Computed values

| Crystal | System | Theory | Remark | Isotropic component of the aluminum-27 hyperfine interaction [MHz] | ²⁷Al anisotropic hyperfine constant b (A∥ = a + 2b) [MHz] |
|---|---|---|---|---|---|
| w-AlN | Vac(Al)-S(N) pair, charge -1, spin 1/2, about C1 symmetry, nucleus: Al with 4 N at 1.87 to 1.90 Å, 1.87 Å from the atom with the most spin | DD-PBE0 on HSE06 geometries | the isotropic part lacks core polarization | -29.1 | 1.32 |